Simulation summary

r2SCAN+rVV10 run on potassium magnesium bismuth selenide KMg2BiSe (#14) finished: E_form = -0.89 eV per atom
r2SCAN run on niobium vanadium nitride Nb3VN4 (#187) finished: E_form = -1.29 eV per atom
r2SCAN run on Ca3Mg2Cu2As4 (P-3m1) finished: E_form = -1.02 eV per atom
r2SCAN run on BaRu2H6 (Fd-3m) finished: E_form = -0.32 eV per atom